Calculated properties

[PET-OMat-S (machine-learned potential)] Ag12 Cu1 Nb8 Ni3 [R3̄m]: elastic constant C44 = 43.61 GPa, Poisson's ratio (Hill average) = 0.349, longitudinal speed of sound in a polycrystal = 4.366 km/s, transverse speed of sound in a polycrystal = 2.101 km/s, elastic Debye temperature = 273.6 K
[PET-OMAD-S+D3(BJ) (machine-learned potential)] Ag2 Li1 Sb1 Se4 [I4̄2m]: elastic constant C44 = 17.62 GPa, Poisson's ratio (Hill average) = 0.376, longitudinal speed of sound in a polycrystal = 3.202 km/s, transverse speed of sound in a polycrystal = 1.428 km/s, elastic Debye temperature = 163.9 K